Compound, System, Functional, Remark, "Core-level Si 2p3/2 binding energy (from the vacuum level of the adsorbate-free surface, calibrated to one measured line) [eV]", Core-level Si 2p3/2 binding-energy shift (relative to the substrate's own line) [eV]
"Si0.5Ge0.5(100)-(2×1), with one H on each dimer atom", "surface Si atom (bonded to H, Si and Ge, and to F of the adsorbate; level with the adsorbate-free surface's top heavy atom) beside reacted SF4 (split into F3S (on Ge) and F (on Si)), coverage 0.82 per nm²", PBEsol ΔSCF on r2SCAN+rVV10 geometries, "its lab check passed, but had no case like this; one random arrangement of the alloy; other products may be lower", 105.19, 1.11
Si(100)-(2×1):F with F–Si–Si–F dimers, "surface Si atom (bonded to F and 3 Si, and to N of the adsorbate; 1.2 Å below the adsorbate-free surface's top heavy atom) beside intact adsorbed Zr(NMe2)4, θ = 0.85 nm⁻²", HSE06 ΔSCF on r2SCAN+rVV10 geometries, "its lab check passed, but had no case like this; at best metastable, as a reacted form is lower", 106.92, 1.20